Relaxed structures from a DFT study of the reaction O-Mn(iPr-amd)* + H2S → O-Mn(SH)* + HiPr-amd (co-reactant's ligand exchange; following O-H* + Mn(iPr-amd)2 → O-Mn(iPr-amd)* + HiPr-amd; the grafted Mn is bonded to one O and one OH of the surface; iPr-amd = N,N'-diisopropylacetamidinato) on α-cristobalite SiO2(101) with 4.9 single silanols per nm²

They can include metastable forms and reference structures, such as a clean host or a free molecule. Learned potentials proposed many of the starting structures, and made any amorphous part.

A slab (H16MnO64SSi32, net moment 5 μB), relaxed in r2SCAN+rVV10 with the first 40 atoms held:
114
Lattice="12.8567 0 0 -2.0524 12.6918 0 0 0 27.5" pbc="T T F"
H 7.08 2.814 6
H 3.353 5.987 6
H -0.375 9.16 6
H 8.755 12.333 6
H 1.73 0.184 6.474
H 10.859 3.357 6.474
H 7.132 6.53 6.474
H 3.405 9.703 6.474
O 5.86 1.102 7.332
O 2.133 4.275 7.332
O 11.262 7.448 7.332
O 7.535 10.621 7.332
Si 6.589 2.542 7.355
Si 2.862 5.715 7.355
Si -0.866 8.888 7.355
Si 8.264 12.061 7.355
Si 2.254 0.294 7.843
O 9.266 0.518 7.774
Si 11.383 3.467 7.843
O 5.539 3.691 7.774
Si 7.656 6.64 7.843
O 1.812 6.864 7.774
Si 3.929 9.813 7.843
O 10.942 10.037 7.774
O 0 2.816 7.898
O 9.129 5.989 7.898
O 5.402 9.162 7.898
O 1.675 12.335 7.898
Si 5.232 0.017 8.345
O 2.383 1.84 8.29
Si 1.505 3.19 8.345
O 11.512 5.013 8.29
Si 10.634 6.363 8.345
O 7.785 8.186 8.29
Si 6.907 9.536 8.345
O 4.058 11.358 8.29
O 7.806 2.577 8.414
O 4.078 5.75 8.414
O 0.351 8.923 8.414
O 9.48 12.096 8.414
Si 5.381 4.894 8.849
Si 1.649 8.064 8.848
Si 10.778 11.24 8.845
Si 9.102 1.716 8.852
O 10.409 2.669 8.865
O 6.681 5.851 8.863
O 2.95 9.022 8.866
O -0.772 12.191 8.868
O 5.26 0.658 9.823
O 1.55 3.787 9.848
O 10.653 7.005 9.825
O 6.926 10.182 9.824
O 8.888 1.121 10.336
O 5.201 4.326 10.346
O 1.442 7.48 10.34
O 10.569 10.669 10.341
Si 4.642 0.412 11.284
O 0.136 2.127 11.313
Si 0.929 3.539 11.315
O 9.32 5.29 11.283
Si 10.043 6.736 11.295
O 5.508 8.509 11.252
Si 6.303 9.922 11.288
O 1.831 11.663 11.28
O 3.598 1.589 11.64
O -0.08 4.749 11.658
O 9.002 7.909 11.67
O 5.283 11.108 11.679
Si 9.415 1.292 11.856
Si 5.74 4.521 11.862
Si 1.989 7.644 11.853
Si 11.084 10.832 11.86
O 10.888 0.63 12.003
O 7.207 3.882 12.04
O 3.461 7.019 12.009
O -0.288 10.202 12.016
O 9.581 2.85 12.242
O 2.113 9.216 12.246
O 5.851 6.079 12.272
Si 1.247 10.566 12.3
O -1.632 12.383 12.308
O 5.812 0.443 12.39
Si 12.401 1.053 12.361
Si 8.746 4.231 12.375
O 11.246 6.778 12.375
Si 4.988 7.437 12.352
O 7.484 9.905 12.388
O 2.083 3.53 12.454
Si 3.452 2.729 12.791
O 4.706 3.735 12.816
Si -0.318 5.902 12.773
O 0.972 6.879 12.846
Si 8.8 9.058 12.803
O 10.085 10.044 12.84
Si 5.062 12.234 12.836
O 8.405 0.53 12.853
O 12.55 1.755 13.83
O 5.197 8.034 13.848
O 1.428 11.204 13.822
O 8.857 4.841 13.869
H 4.988 8.958 14.026
H 9.732 5.056 14.212
O -0.673 5.231 14.21
O 4.687 11.604 14.249
O 3.442 2.053 14.266
O 8.659 8.448 14.289
H -0.228 4.408 14.434
H 0.651 11.334 14.382
H 7.865 7.945 14.49
H 12.105 1.334 14.57
H 2.665 1.598 14.603
Mn 3.032 12.127 15.055
S 1.496 12.439 16.749
H 3.821 1.056 16.89

A slab (H16MnO64SSi32, net moment 5 μB), relaxed in r2SCAN+rVV10 with the first 40 atoms held:
114
Lattice="12.8567 0 0 -2.0524 12.6918 0 0 0 27.5" pbc="T T F"
H 7.08 2.814 6
H 3.353 5.987 6
H -0.375 9.16 6
H 8.755 12.333 6
H 1.73 0.184 6.474
H 10.859 3.357 6.474
H 7.132 6.53 6.474
H 3.405 9.703 6.474
O 5.86 1.102 7.332
O 2.133 4.275 7.332
O 11.262 7.448 7.332
O 7.535 10.621 7.332
Si 6.589 2.542 7.355
Si 2.862 5.715 7.355
Si -0.866 8.888 7.355
Si 8.264 12.061 7.355
Si 2.254 0.294 7.843
O 9.266 0.518 7.774
Si 11.383 3.467 7.843
O 5.539 3.691 7.774
Si 7.656 6.64 7.843
O 1.812 6.864 7.774
Si 3.929 9.813 7.843
O 10.942 10.037 7.774
O 0 2.816 7.898
O 9.129 5.989 7.898
O 5.402 9.162 7.898
O 1.675 12.335 7.898
Si 5.232 0.017 8.345
O 2.383 1.84 8.29
Si 1.505 3.19 8.345
O 11.512 5.013 8.29
Si 10.634 6.363 8.345
O 7.785 8.186 8.29
Si 6.907 9.536 8.345
O 4.058 11.358 8.29
O 7.806 2.577 8.414
O 4.078 5.75 8.414
O 0.351 8.923 8.414
O 9.48 12.096 8.414
Si 9.106 1.718 8.857
O 10.407 2.677 8.862
Si 5.379 4.892 8.853
O 6.679 5.85 8.865
Si 1.651 8.069 8.853
O 2.956 9.018 8.865
Si 10.774 11.237 8.851
O -0.775 12.187 8.866
O 5.252 0.628 9.837
O 1.526 3.827 9.827
O 10.658 7.01 9.821
O 6.939 10.183 9.814
O 10.53 10.654 10.336
O 8.928 1.151 10.356
O 5.19 4.336 10.359
O 1.465 7.529 10.369
O 9.206 5.335 11.225
O 5.447 8.566 11.243
Si 6.247 9.99 11.249
Si 4.613 0.415 11.302
O 0.104 2.146 11.256
Si 0.87 3.572 11.276
Si 9.982 6.755 11.258
O 1.716 11.719 11.312
O 5.248 11.208 11.542
O 3.618 1.656 11.603
O -0.15 4.782 11.613
O 8.952 7.951 11.594
Si 9.396 1.354 11.897
Si 5.667 4.546 11.893
Si 1.91 7.73 11.91
Si 11.037 10.832 11.862
O -0.349 10.181 12.009
O 10.876 0.752 12.133
O 7.138 3.949 12.144
O 3.391 7.133 12.175
O 9.515 2.926 12.265
O 5.777 6.126 12.255
Si 4.944 7.493 12.336
O 2.04 9.289 12.346
O -1.675 12.391 12.257
O 5.763 0.424 12.427
Si 12.427 1.096 12.382
O 2.032 3.61 12.401
Si 8.693 4.304 12.375
O 11.143 6.773 12.386
O 7.412 9.968 12.368
Si 1.148 10.656 12.39
Si 8.71 9.082 12.731
O 8.349 0.586 12.844
Si 3.362 2.758 12.759
Si -0.396 5.909 12.751
O 0.87 6.919 12.845
O 10.005 10.046 12.835
Si 5.041 12.244 12.804
O 4.613 3.786 12.851
O -0.192 1.763 13.849
O 8.917 5.01 13.829
O 5.178 8.192 13.833
O 1.271 11.351 13.848
H 6.118 8.25 14.093
O 8.283 8.355 14.131
O 4.864 11.424 14.145
H 0.709 1.709 14.194
O 3.022 2.032 14.174
H 9.813 4.951 14.188
O -0.745 5.204 14.175
H 8.673 7.495 14.327
H 3.457 1.194 14.365
H -0.342 4.352 14.37
H 1.32 10.742 14.619
Mn 3.97 9.857 14.689
H 1.942 8.089 15.338
S 2.217 9.206 16.038

A slab (H16MnO64SSi32, net moment 5 μB), relaxed in r2SCAN+rVV10 with the first 40 atoms held:
114
Lattice="12.8567 0 0 -2.0524 12.6918 0 0 0 27.5" pbc="T T F"
H 7.08 2.814 6
H 3.353 5.987 6
H -0.375 9.16 6
H 8.755 12.333 6
H 1.73 0.184 6.474
H 10.859 3.357 6.474
H 7.132 6.53 6.474
H 3.405 9.703 6.474
O 5.86 1.102 7.332
O 2.133 4.275 7.332
O 11.262 7.448 7.332
O 7.535 10.621 7.332
Si 6.589 2.542 7.355
Si 2.862 5.715 7.355
Si -0.866 8.888 7.355
Si 8.264 12.061 7.355
Si 2.254 0.294 7.843
O 9.266 0.518 7.774
Si 11.383 3.467 7.843
O 5.539 3.691 7.774
Si 7.656 6.64 7.843
O 1.812 6.864 7.774
Si 3.929 9.813 7.843
O 10.942 10.037 7.774
O 0 2.816 7.898
O 9.129 5.989 7.898
O 5.402 9.162 7.898
O 1.675 12.335 7.898
Si 5.232 0.017 8.345
O 2.383 1.84 8.29
Si 1.505 3.19 8.345
O 11.512 5.013 8.29
Si 10.634 6.363 8.345
O 7.785 8.186 8.29
Si 6.907 9.536 8.345
O 4.058 11.358 8.29
O 7.806 2.577 8.414
O 4.078 5.75 8.414
O 0.351 8.923 8.414
O 9.48 12.096 8.414
Si 1.645 8.064 8.849
Si 9.106 1.721 8.855
O 10.407 2.677 8.861
Si 5.377 4.892 8.851
O 6.677 5.851 8.865
O 2.955 9.012 8.866
Si 10.783 11.24 8.851
O -0.775 12.196 8.862
O 5.252 0.64 9.834
O 1.528 3.841 9.818
O 10.64 7.02 9.818
O 6.953 10.118 9.851
O 1.402 7.484 10.336
O 8.925 1.162 10.356
O 5.18 4.322 10.351
O 10.607 10.669 10.351
O 0.047 2.186 11.216
O 9.151 5.38 11.221
Si 4.589 0.393 11.283
Si 0.843 3.595 11.252
Si 9.958 6.784 11.255
O 5.378 8.587 11.32
Si 6.239 9.968 11.285
O 1.734 11.674 11.252
O 5.298 11.244 11.531
O 3.574 1.613 11.605
O -0.175 4.804 11.581
O 8.948 8.001 11.599
Si 9.379 1.396 11.895
Si 5.64 4.528 11.888
Si 1.878 7.678 11.868
Si 11.06 10.907 11.888
O 7.116 3.941 12.144
O 3.344 7.023 12.054
O 10.849 0.781 12.156
O 9.509 2.971 12.245
O -0.338 10.28 12.176
O -1.675 12.474 12.248
O 5.738 6.104 12.268
Si 4.865 7.451 12.342
O 2.03 9.238 12.252
O 5.725 0.397 12.429
Si 12.398 1.157 12.37
O 2.002 3.6 12.381
Si 8.661 4.336 12.368
O 11.116 6.782 12.382
Si 1.221 10.632 12.391
O 7.351 9.912 12.479
Si 3.323 2.739 12.742
Si -0.429 5.907 12.741
O 8.314 0.65 12.842
O 4.588 3.748 12.834
O 0.841 6.907 12.839
Si 8.747 9.105 12.767
O 9.961 10.165 12.813
Si 5.037 12.27 12.786
O -0.214 1.857 13.822
O 8.871 5.044 13.821
O 5.046 8.116 13.842
O 1.476 11.288 13.859
O -0.788 5.168 14.144
O 4.862 11.448 14.132
H 0.687 1.798 14.17
O 2.96 2.04 14.166
H 9.768 5.01 14.183
O 8.574 8.408 14.219
H 2.393 11.284 14.165
H -0.438 4.281 14.29
H 8.591 7.445 14.268
H 3.404 1.219 14.396
H 5.152 7.55 14.627
Mn 5.749 9.945 14.896
H 7.33 8.443 16.526
S 6.04 8.701 16.804
